- ZnGa3ON3 (P1), (1-20) surface: r2SCAN surface formation energy 1.5 J m⁻²
- (1 0 0)-oriented intermetallic Sr2Cd6In surface (Cmcm): r2SCAN surface formation energy 0.6 J m⁻²
- yttrium beryllium sulfide (Y5BeS4) (I4/m), (0 0 1) surface: r2SCAN surface formation energy 0.8 J m⁻²
- Ni2AlO2(BO3) (Pbam), (201) surface: r2SCAN+U (remark: may be polar) surface formation energy 1.4 J m⁻²
- Hf2CuSi4 (Cmcm), (170) surface: r2SCAN surface formation energy 1.8 J m⁻²
- MgCd2ZnTe4 (I-4), (103) surface: r2SCAN surface formation energy 0.4 J m⁻²
- (2 1 0)-oriented intermetallic HoPt surface (Pnma): r2SCAN surface formation energy 1.2 J m⁻²
- cerium vanadium oxide (CeV2O5) (Pbam), (1 0 0) surface: r2SCAN surface formation energy 1.3 J m⁻²
- (0 1 0)-oriented sodium chromate surface (Cmcm), no spin: r2SCAN surface formation energy 0.3 J m⁻²
- dysprosium manganese phosphide (Dy2Mn12P7) (P-6), (11-20) surface: r2SCAN surface formation energy 1.6 J m⁻²
- (0001)-oriented intermetallic Hf6NiAl2 surface (P-62m), no spin: r2SCAN surface formation energy 2.1 J m⁻²
- (0 1 0)-oriented intermetallic Hf2NiGa3 surface (Cm), no spin: r2SCAN surface formation energy 1.8 J m⁻²
- (0 1 0)-oriented SrLaZnRuO6 surface (Pc): r2SCAN surface formation energy 1.2 J m⁻²
- scandium nickel germanide (Sc4Ni4Ge7) (I4/mmm), (1 1 0) surface, no spin: r2SCAN surface formation energy 1.5 J m⁻²
- palladium boride (Pd5B) (C2/m), (0 0 1) surface: r2SCAN surface formation energy 1.4 J m⁻²
- silver copper niobium selenide (AgCu2NbSe4) (P-42m), (1 0 3) surface: r2SCAN (remark: may be polar) surface formation energy 0.6 J m⁻²